Simulation summary

[DFT (r2SCAN)] oxygen vacancy (V_O) close to the interface between amorphous ZrO2 and amorphous Al2O3, 5.7 Å into the amorphous ZrO2 from interface 1, at a site bonded to 3 Zr (remark: one site in one model; the glass itself may hold the carrier; a lower structure may be missing; the same calculation in HSE06 missed its lab check): thermodynamic transition level ε(+2/+1) relative to the valence band maximum of amorphous ZrO2 = 3.41 eV
[r²SCAN with HSE06 band edges] alpha-AlF3 in R-3c, boron at an interstitial site (B_i) (remark: a lower state may be missing): max. stable charge state q = 3 e, lower limit of the stable charge states = -1 e
[rev-vdW-DF2] an adlayer of atomic N on Mo(111), 1.2 nm² cell (remark: the surface itself rearranges): work function at a coverage of 20.8 per nm² = 6.99 eV, mean net charge per adsorbate from Bader analysis, coverage 20.8 per nm² = -1.10 e
[DFT (r2SCAN)] L12 ZnPt3 in Pm-3m, r2SCAN structure: specific Sharvin conductance, (001) plane = 1.11 ×10¹⁵ S/m², specific Sharvin conductance, (110) plane = 1.12 ×10¹⁵ S/m², specific Sharvin conductance, (111) plane = 1.13 ×10¹⁵ S/m²